| formula | space group | case | functional | remark | result | experimental value |
|---|---|---|---|---|---|---|
| chalcopyrite ZnGeP2 | - | -2% isotropic strain within the (001) plane | r2SCAN meta-GGA | - | hole mass (harmonic mean over directions) 0.215 m_e; energy relative to the unstrained cell 7.838 meV/atom; mean in-plane stress, positive in tension -3.122 GPa | unstrained ZnGeP2 (I-42d): hole mass 0.5 m_e (260 to 430 K, transport) |
| ordered MoSeTe0.25S0.75 | Cm | - | r²SCAN+D3(BJ)-ATM | - | hole mass (harmonic mean over directions) 0.923 m_e | - |
| Mg2GeSiO6 | R3 | - | DFT-LDA | - | hole mass (harmonic mean over directions) 2.124 m_e | - |
| ZnSnF6 | Pm | +1% isotropic strain within the (100) plane | r²SCAN+D3(BJ)-ATM | doubtful | hole mass (harmonic mean over directions) 9.024 m_e | - |
| ordered Cd0.25Zn0.75S0.5Se0.5 | P3m1 | -2.4% isotropic strain within the (0001) plane | WC | - | hole mass (harmonic mean over directions) 0.304 m_e; energy relative to the unstrained cell 10.22 meV/atom; mean in-plane stress, positive in tension -3.080 GPa | - |
| SnSi5C6 | P3m1 | -3% biaxial strain in the (0001) plane | DFT (PBE) | - | hole mass (harmonic mean over directions) 0.610 m_e; mean in-plane stress, positive in tension -17.07 GPa | - |
| Al4PAsSb2 | P3m1 | - | DFT (PBEsol) | doubtful: the gap is so narrow that the bands may be inverted | hole mass (harmonic mean over directions) 0.259 m_e | - |
| ScCu2AlO4 | P-3m1 | - | r2SCAN meta-GGA | doubtful | hole mass (harmonic mean over directions) 1.377 m_e | - |
| erniggliite (Tl2As2SnS6) | - | +1.2% isotropic strain within the (0001) plane | r2SCAN meta-GGA | doubtful | hole mass (harmonic mean over directions) 1.659 m_e | - |
| ordered PbHf0.5Ti0.5O3 | Fm-3m | ε_[110] = +2.4%, uniaxial | LDA+U | doubtful | hole mass (harmonic mean over directions) 0.443 m_e | - |
| K2AgAlCl6 | Fm-3m | -0.8% isotropic strain within the (001) plane | DFT-LDA | doubtful | hole mass (harmonic mean over directions) 0.958 m_e | - |
| NaAgCl2 | Amm2 | - | PBE+D4 | - | hole mass (harmonic mean over directions) 1.505 m_e | - |